DFT results

| Crystal | Space group | Theory | Result |
|---|---|---|---|
| NaPb2GaO6 | R3 | r2SCAN | cell volume per atom 12.6 Å3/atom |
| C4H5N9Zn | P2_1/c | r²SCAN+rVV10 | average QTAIM atomic volume of Zn 10.9 Å3; average QTAIM atomic volume of C 7.2 Å3; average QTAIM atomic volume of N 13.2 Å3; average QTAIM atomic volume of H 5.6 Å3 |
| BaNi2Ga | P6_3/mmc | r2SCAN | (ρλ)_max (worst transport axis) 64.3 ×10⁻¹⁶ Ω m² |
| SrPt2Ga2 | I4/mmm | r2SCAN | imaginary part of the interband dielectric function at 0.5 eV 34; imaginary part of the interband dielectric function at 0.75 eV 35; imaginary part of the interband dielectric function at 1 eV 24; imaginary part of the interband dielectric function at 1.25 eV 25; imaginary part of the interband dielectric function at 1.5 eV 21; imaginary part of the interband dielectric function at 2 eV 11 |
| Pd3Pt2Au | P4/mmm | r2SCAN | n(Pd 4d) per atom summed over filled states 9.3; Pd 4d-band center vs. EF (occupied states) -2.55 eV; n(Pt 5d) per atom summed over filled states 8.9; Pt 5d-band center vs. EF (occupied states) -3.06 eV; n(Au 5d) per atom summed over filled states 9.7; Au 5d-band center vs. EF (occupied states) -4.06 eV |
| Tl2NpF6 | Cmcm | r²SCAN+U | local magnetic moment on Np 2.61 μ_B |
| ScMoF6 | Fm-3m | r²SCAN+U | average QTAIM atomic volume of Sc 8.1 Å3; average QTAIM atomic volume of Mo 12.9 Å3; average QTAIM atomic volume of F 16.3 Å3 |
| Zr6Ge2B | P-62m | r2SCAN | λ at the reflectance dip 450 nm; reflectance at the dip 36 % |
| Li2VF5 | C2/c | r²SCAN+U | bandgap pressure coefficient αP -6.5 meV/GPa; calculated bandgap volume deformation potential αV 0.38 eV; calculated volume deformation potential of the minimum direct band gap 0.38 eV; normalized volume derivative of the magnetic moment, (V/M)(dM/dV) 0.04; B 58.0 GPa |
| MgPt6In | P4/mmm | r2SCAN | elastic tensor component C11 287 GPa; elastic tensor component C12 178 GPa; elastic tensor component C13 177 GPa; elastic tensor component C33 283 GPa; elastic tensor component C44 96.6 GPa; elastic tensor component C66 103 GPa |
| Ca2MgBi2 | Ibam | r²SCAN+rVV10 | average QTAIM atomic volume of Ca 16.6 Å3; average QTAIM atomic volume of Mg 7.7 Å3; average QTAIM atomic volume of Bi 59.0 Å3 |
| SrNi2TeO6 | R3 | r²SCAN+U | total magnetic moment per atom 0.00 Bohr magnetons per atom |